Simulation summary

sapphire (aluminium oxide), rhodium at an interstitial site (Rh_i), charge +2, spin 1/2, about Ci symmetry; DD-PBE0 on HSE06 geometries; sum of Al atomic spin populations -0.01 electrons; sum of O atomic spin populations 0.28 electrons; sum of Rh atomic spin populations 0.72 electrons